Computed values

Task: estimate the r²SCAN+D4 result for Sb2STeSe [P2/m].
Answer: energy of mixing from Sb2STe2 and Sb2SSe2 in the R-3m structure 2.885 meV/atom

Task: estimate the DFT-LDA result for Sb4S2Te3Se [Pm] (remark: doubtful: it includes the strain energy of another functional's geometry).
Answer: energy of mixing from Sb2STe2 and Sb2SSe2 in the R-3m structure 2.700 meV/atom